Calculated properties

compound & symmetry & method & result \\
\hline
K$_4$MnBr$_6$ (potassium manganese bromide) & R$\bar{3}$c, no. 167 & hybrid DFT (HSE06) & computed electronic band gap 4.77 eV \\
Au$_2$Ge$_3$ (gold germanide) & P6$_3$/mmc, no. 194 & DFT (r2SCAN) & number of electrons in occupied 5d states per Au atom 9.5; barycentre of the filled part of the Au 5d band referenced to the Fermi energy -5.51 eV; number of electrons in occupied 4s states per Ge atom 1.7; barycentre of the filled part of the Ge 4s band referenced to the Fermi energy -8.17 eV; number of electrons in occupied 4p states per Ge atom 2.6; barycentre of the filled part of the Ge 4p band referenced to the Fermi energy -3.80 eV \\